DFT results

alpha-germanium, P-O pair (P_Ge–O_i), in its lowest form at each charge | HSE | minimum eigenvalue of the elastic dipole tensor P(q = +1), electron chemical potential at the VBM (positive for a defect that expands the host) 0.0 eV | intermediate principal value of the elastic dipole tensor (positive = expansive) for charge state +1, Fermi level at the VBM 0.3 eV | maximum principal elastic dipole, charge +1, EF − E_VBM = 0 (positive for expansion) 13.3 eV
S-substituted amorphous InGaZnO4 (6.0 O/nm² replaced, initially bare surface), 1.16 nm² cell | RPBE//r2SCAN+rVV10 (remark: a rebuilt layer, which a real surface needn't reach; one patch of a glass that a learned potential made) | modification-induced vacuum level shift, measured against the potential deep inside the slab -0.03 eV
monoclinic (P21/c) ZrO2 with Lu on 6.25% of the cation sites and compensating vacancies on 1.56% of the O sites, clamped to the polar phase's (001) plane at 0% biaxial strain, in its own lowest orientation, one quasi-random Zr30Lu2O63 cell | GGA-PBEsol (remark: not checked against measurements) | computed E_gap (counting any defect levels) 3.55 eV
gas-phase dissociation GeH3Ph → GeH2Ph + H | CCSD(T)//ωB97X-D3(BJ) (remark: not checked against measurements) | BDE at 0 K 3.54 eV
In-Zn-O in the amorphous phase (In:Zn at. ratio 1:5), Zn atom (bonded to 4 O at 1.91 to 1.99 Å), defect-free, quenched sample 1 | HSE06 on r2SCAN geometries (remark: such values missed their lab check; a learned potential made the glass) | electric quadrupole interaction constant C_Q(⁶⁷Zn) 14.6 MHz
amorphous In-Ga-Zn oxide (In:Ga:Zn = 1:3:2), In atom (neighbours O at 2.05, 2.10, 2.11, 2.24 and 2.27 Å; nearest metal Ga at 3.03 Å; 4.26 Å from the defect) at an O vacancy (charge +1; the missing O was bonded to 1 In and 2 Zn; nearest metals In at 2.0 Å, Zn at 2.0 Å, Zn at 2.5 Å, In at 3.4 Å and In at 3.4 Å) | LAK on r2SCAN geometries (remark: a learned potential made the glass; this form is never the stable one in HSE06) | s contribution to the local spin moment in the PAW sphere 0.002 electrons | atomic p spin population (PAW sphere) 0.000 electrons | spin-up minus spin-down d occupation in the atom's PAW sphere 0.000 electrons
bond cleavage in Mo(NH2)Cl5* yielding Mo(NH2)Cl4* and Cl* on the Mo/N-terminated (001) facet of β-phase Mo2N | r2SCAN+rVV10//rev-vdW-DF2 (remark: this method puts whole depositions too far uphill; may include the slab's own magnetism) | reaction energy at infinite separation of the adsorbed species -3.08 eV
polar o-phase ZrO2 with Ge on 6.25% of cation sites, the dopants occupying neighbouring cation planes one after another, perpendicular to the Pca2_1 c axis, stress-free, Zr30Ge2O64 cell | r2SCAN+rVV10 | effective number of nearest neighbors of Ge 4.7 | mean bond length at Ge sites 1.867 Å | effective number of nearest neighbors of Zr 6.5 | mean bond length at Zr sites 2.135 Å | effective number of nearest neighbors of O 3.1 | mean bond length at O sites 2.110 Å
pristine Ru(0001), reaction HfCp(NMe2)3 → C11H22HfN3* + H* (by C-H scission; HfCp(NMe2)3 = (cyclopentadienyl)tris(dimethylamido)hafnium) at a full inhibitor layer of pyridine (bound by pyridine → pyridine*; 2.5 per nm²), 1.57 nm² cell | r2SCAN+rVV10 (remark: not checked against measurements; an unconfirmed saddle) | ETS relative to the separated reactants 0.13 eV | activation barrier from the adsorbed state 1.13 eV | ΔE‡ shift of the TS level by the inhibitor (inhibited − uninhibited, best site on each) 3.18 eV
the reaction SiCl2SiCl3* → SiCl3* + SiCl2* on Si-terminated tetragonal MoSi2(112) precovered with 3.2 CH per nm², 1.24 nm² cell | RPBE//rev-vdW-DF2 (remark: the barrier may be too high, as the path starts above the reactants' lowest state; the surface itself rearranges; the clean surface's value is doubtful) | TS energy shift, covered minus clean surface, gas-referenced 0.23 eV
the gas-phase reaction Al(C2H5)2(CH3O) → Al(C2H5)2 + CH3O | a collision-limit estimate on ωB97M-V//PBE0-D3(BJ) with Lindemann falloff (remark: not checked against measurements) | upper-limit log10 k (k in s⁻¹) at 300 °C with 100 Pa of N2 as bath gas -25.6
gas-phase negative ion formation via e⁻ + VOCl → VCl⁻ + O | ωB97M-V//ωB97X-D3(BJ) (remark: not checked against measurements; unsure, as CCSD(T) disagrees) | thermochemical threshold at 0 K 5.14 eV
CHC on Co(0001), 0.85 nm² cell | optB88-vdW//rev-vdW-DF2 (remark: not checked against measurements) | integral formation energy per adsorbate at 8.2 nm⁻², CH4(g)/H2(g) references 3.07 eV
additional Bi atom in F-doped silica glass (SiOF) with 7% F, charge -1, Fermi level at mid-gap, mean over cells' lowest sites | DD-PBE0 on r2SCAN geometries (remark: not checked against measurements; the glass is a bond-switching model) | dissolution energy with respect to a free Bi atom 3.94 eV
Hf0.5Zr0.5O2 (orthorhombic, (100) orientation) on SiO2 (amorphous), O atom (bonded to 1 Si at 1.67 Å, 1 Hf at 2.14 Å and 1 Zr at 2.19 Å; 2.1 Å from the defect's centre; 0.5 Å into the orthorhombic Hf0.5Zr0.5O2 from the interface) at an O vacancy (charge +2; 0.3 Å into the orthorhombic Hf0.5Zr0.5O2 from the interface) in a stack | PBEsol ΔSCF on HSE06 geometries (remark: atoms' shifts narrowly missed their lab check; one small model of the interface; the alloy is an ordered stand-in; includes a wider rearrangement of the stack; atoms move off their sites; the defect has rebonded away from its first site) | core-level O 1s binding-energy shift (relative to the mean line inside the orthorhombic Hf0.5Zr0.5O2 without the defect) 1.60 eV | initial-state part of the O 1s shift (relative to the mean line inside the orthorhombic Hf0.5Zr0.5O2 without the defect) 0.94 eV | final-state contribution to the O 1s core-level shift relative to the average line inside defect-free orthorhombic Hf0.5Zr0.5O2 0.66 eV
polar Pca2₁ HfO2 containing Sc on 6.25% of cation sites together with compensating O-site vacancies on 1.56% of O sites, (111) film at 0% biaxial strain, one quasi-random Hf30Sc2O63 cell | HSE06 on r2SCAN+rVV10 geometries (remark: not checked against measurements) | computed E_gap (counting any defect levels) 5.06 eV